First-principles data

compound, space group, functional, theoretical electronic band gap [eV]
AuPS4, P-1, DFT-HSE06, 1.81